AgPtB (P-3m1) (-1% uniaxial strain along [11-20]) was studied in DFT (LDA) (remark: doubtful: the cells may differ in a second way, such as a distortion that only some of them made, so their differences needn't come from the stated change), where its density of states within about 0.4 eV of the Fermi energy equals 0.344 states/eV per atom.